First-principles data

* amorphous In-Ga-Zn oxide (In:Ga:Zn = 2:1:1), In atom (bonded to 6 O; 3.55 Å from the defect) at an O vacancy (charge +2; the missing O was bonded to 1 In and 2 Ga; nearest metals Ga at 2.3 Å, In at 2.5 Å, Ga at 2.6 Å, In at 3.1 Å and In at 3.6 Å): DFT-r2SCAN (remark: not checked against measurements; a learned potential made the glass; without the cell's charged background, about 0.2 eV higher per unit of positive charge; with the core hole its sign may differ) initial-state In 1s binding-energy shift (relative to its element's mean in the defect-free film) -0.17 eV, initial-state In 1s binding-energy shift (relative to the same atom without the defect) -0.36 eV